Simulation summary

Calculations on the initial uptake of bis(ethylbenzene)molybdenum after the inhibitor aniline (100 Pa; a full layer wherever it stays) on TiN(100) (bare) versus OH-terminated a-Al2O3 at 7.2 per nm² (precursor partial pressure 10 Pa) with transition-state theory on r²SCAN+rVV10 (no better than guessing on published processes) (remark: this method missed its lab check on sticking probabilities; first steps on ideal surfaces, not a film's selectivity; one patch of a glass that a learned potential made; the slab has a lower form; this approach missed its lab check on selectivity; uptake on TiN(100) may be too low) yield a log10(rate on TiN(100) / rate on Al2O3) at 150 °C of -39.8.